First-principles data

[DFT-PBEsol] beta-ruthenium tetraphosphide (P-1), (001)-oriented surface, 11.6-Å-thick slab: surface formation energy = 1.70 J/m²
[hybrid DFT (HSE06)] Cs2TiCl6 (Fm-3m): calculated lowest direct bandgap = 3.645 eV
[DFT-PBE] AuIn2Sn2 (C2/m), (001)-oriented surface, 6.4-Å-thick slab: vacuum work function = 4.10 eV
[DFT (r2SCAN)] delta′-LiAl3, (111)-oriented surface, 14.0-Å-thick slab: density of electronic states g(E) within roughly 0.2 eV on either side of the Fermi level = 0.361 states/eV per atom
[DFT-PBE] MoTi (Pm-3m), neutral titanium antisite on the molybdenum site (Ti_{Mo}), 32 atoms per supercell: density of electronic states g(E) within roughly 0.4 eV on either side of the Fermi level = 1.448 states/eV per atom
[DFT (LDA)] platinum disulfide (P-3m1), isolated sheet, 2L: average electron effective mass = 0.36 mₑ
[optB88-vdW] PbS, sheet: average electron effective mass = 0.17 mₑ
[HSE06@PBE] α-quartz germanium dioxide (P3_121), (0001)-oriented surface, 5.7-Å-thick slab: ionization potential = 9.52 eV
[DFT-PBEsol] ZrCo2 (Fd-3m): density of electronic states g(E) within roughly 0.4 eV on either side of the Fermi level = 1.242 states/eV per atom
[DFT-PBEsol] GaAl2P3 (P3m1), (11-20) surface, 9.7 Å film: ionization potential = 5.60 eV
[hybrid DFT (HSE06)] SnGe2N4 (Cc), Fe substituting for Ge (site 2 of 2), 12.5% Fe: calculated HOMO-LUMO energy gap ΔEHL = 1.084 eV, cell spin magnetic moment = 4 μB, largest on-site spin moment = 3.951 μB
[r2SCAN+D3(BJ)] SbAs7 (Pm), neutral Sb-on-As antisite (site 5 of 7), 64-atom cell, Sb-rich (remark: doubtful: it includes the strain energy of another functional's geometry): ΔEf = 0.22 eV